According to r2SCAN+rVV10, SnGa$_2$ZnRu$_4$ (space group P4/mmm) has a rigidity modulus of 99 GPa and a Young modulus of 257 GPa.
At the r²SCAN level, the (001) surface of Cs3C14 (space group C2/m) (another cut) shows a surface formation energy of 0.40 J/m^2.
According to r²SCAN, Rh$_3$Mn$_4$Te$_4$ (space group I-42m) has a total magnetic moment per atom of 1.55 Bohr magnetons per atom.
At the r²SCAN level, Zr2IrAl3 (space group R-3m) shows a crystal density of 7.41 g cm⁻³, an E$_{hull}$ (compound itself excluded from the hull) of 20 meV per atom, an atomisation energy per atom of 5.71 eV per atom and a total density of states (TDOS) at E$_F$ of 0.51 per eV per atom.
At the r²SCAN level, Ni11Ge3Si3 (space group P-62m) shows a total magnetic moment per atom of 0.00 Bohr magnetons per atom.
According to r²SCAN, CaBi$_6$O$_{20}$P$_4$ (space group P-1) has a rigidity modulus of 41 GPa and a Young modulus of 102 GPa.
At the r²SCAN level, a (100)-oriented surface of AgCu$_3$Sc$_4$ (space group Im-3m) shows a surface formation energy of 1.61 J/m^2.
According to r²SCAN, a (0001)-oriented surface of Ni$_3$CoSi$_6$P$_2$ (space group R-3m) (spin-paired calculation) has a vacuum work function of 4.81 eV.
At the r²SCAN level, HfAuAl (space group F-43m) shows a bulk modulus K of 135 GPa.
According to r²SCAN, Ti$_2$GeSi$_3$ (space group C2) has a crystal density of 4.84 g cm⁻³, an E$_{hull}$ (compound itself excluded from the hull) of 67 meV per atom, an atomisation energy per atom of 5.01 eV per atom and a total density of states (TDOS) at E$_F$ of 0.36 per eV per atom.
According to r²SCAN, Zn$_3$AsTe$_2$ (space group Cmc2$_1$) has a bulk modulus K of 53 GPa.
At the PBEsol level, La$_3$Ca$_2$Ge$_3$ (space group P6$_3$/mcm) shows a formation energy from the elements of -0.72 eV per atom.
According to PBEsol, a (001)-oriented surface of AlRhMg (space group I4mm) has a surface formation energy of 0.94 J/m^2.
At the HSE06 level, gasparite-(La) (lanthanum orthoarsenate) shows a formation energy from the elements of -2.49 eV per atom. Experiment gives it a formation enthalpy of -1556.9 kJ/mol (298 K).
At the the study of a defect (r2SCAN, against HSE06's band edges) level, the hydrogen interstitial (H$_{i}$) in Zn$_5$Mg$_5$Te$_6$Se$_4$ (space group P-4m2) shows a defect formation energy E$_f$ (E$_F$ at midgap, most favorable chemical potentials) of 1.43 eV.
According to r²SCAN, a (100)-oriented surface of NiGeTe (space group P2$_1$3) (spin-paired calculation) has a surface formation energy of 0.54 J/m^2.
According to r2SCAN+rVV10, ZnCa$_3$NaAsSe$_3$ (space group P4/nmm) has a bulk modulus K of 50 GPa.
At the r2SCAN+rVV10 level, AcSCl (space group R-3m) shows a bulk modulus K of 58 GPa.
According to r²SCAN, a (112)-oriented surface of MgBaSb (space group P4/nmm) has a vacuum work function of 2.57 eV.
According to r²SCAN, V2CN (space group R-3m) has a crystal density of 5.99 g cm⁻³, an E$_{hull}$ (compound itself excluded from the hull) of 112 meV per atom, an atomisation energy per atom of 6.29 eV per atom and a total density of states (TDOS) at E$_F$ of 0.44 per eV per atom.
According to r2SCAN+U, iron orthotantalate (FeTaO$_4$) (space group C2/m) has a maximum magnetic moment on an individual atom of 3.92 Bohr magnetons, a magnetization of 0.00 T and a ferromagnetic stabilization energy relative to the lowest competing magnetic order of -79 meV per magnetic atom. Experimentally, FeTaO4 (P42/mnm) has an ordered moment of 2.96 μB (for Fe, 77 K).
According to HSEsol, SnLa$_2$O (space group C2/c) has a volume of 27.4 Å3/atom.
At the r2SCAN+D4 level, GaPt$_2$GeSe$_8$ (space group C2/m) shows a rigidity modulus of 27 GPa and a Young modulus of 69 GPa.
At the r2SCAN+rVV10 level, a (11-20)-oriented surface of corundum-type divanadium trioxide shows a vacuum work function of 4.33 eV. In the lab, V2O3 (R-3c) shows a work function of 4.9 eV (average for clean surface).
At the r²SCAN level, the (02-21) surface of Mg2Ni3Pt (space group R-3m) shows a vacuum work function of 4.16 eV.
According to r²SCAN, Be$_2$CaAs$_2$ (space group P-3m1) has a formation energy from the elements of -0.76 eV per atom.
At the PBEsol level, a (103)-oriented surface of Ni$_2$LiSi$_2$ (space group I4/mmm) (spin-paired calculation) shows a surface formation energy of 1.39 J/m^2.
According to r2SCAN+rVV10, a (10-14)-oriented surface of SnGeSe$_2$ (space group R3m) has a surface formation energy of 0.32 J/m^2.
At the r²SCAN level, the (201) surface of SmHfTaO6 (space group P212121) (against: GaAs) (remark: about 0.9 eV more on a face of like energy; 4f levels left out) shows an ionization potential (semilocal DFT) of 6.62 eV and an electron affinity at the semilocal level of 1.88 eV.
According to r2SCAN+rVV10, InNaTe$_2$ (space group Ibam) has a formation energy from the elements of -0.73 eV per atom.
At the r²SCAN level, a (100)-oriented surface of AlCu$_3$LiSbO$_6$ (space group C2/c) shows a surface formation energy of 1.03 J/m^2.
According to r²SCAN, V17S32 (space group P1) has a degree of elongation of the equilibrium particle shape of 1.04, a Wulff shape flatness of 1.95, an area fraction of the dominant facet family in the Wulff shape of 23 %, a weighted surface energy of the Wulff shape of 0.27 J/m^2 and a formation energy of a 5 nm nanoparticle of -1.018 eV per atom.